the gas-phase reaction of IrF<sub>6</sub> with CH<sub>3</sub>C(O)OH to form Ir(CH<sub>3</sub>C(O)O)F<sub>5</sub> by proton transfer and HF elimination was studied in transition-state theory with Eckart tunneling on r2SCAN-D4//ωB97X-D3(BJ) (remark: the same calculation in ωB97M-V missed its lab check on rates; strong spin-orbit coupling is left out), where its log10 of the rate constant in cm³ molecule⁻¹ s⁻¹ (100 °C, high-pressure limit) equals -34.9, its log10 of the rate constant in cm³ molecule⁻¹ s⁻¹ (200 °C, high-pressure limit) equals -30.2, its log10 of the rate constant in cm³ molecule⁻¹ s⁻¹ (300 °C, high-pressure limit) equals -27.1 and its log10 of the rate constant in cm³ molecule⁻¹ s⁻¹ (400 °C, high-pressure limit) equals -24.9. the reaction SiH3Cl* → SiH2Cl* + H* on Si-terminated MnP-type RhSi(011) (axes b < a < c) precovered with 4.4 PF3 per nm² (1.58 nm² cell) was studied in rev-vdW-DF2 (remark: this method missed its lab check on clean surfaces' barriers; an adsorbed state may be short-lived), where its activation barrier from the adsorbed reactant equals 0.15 eV.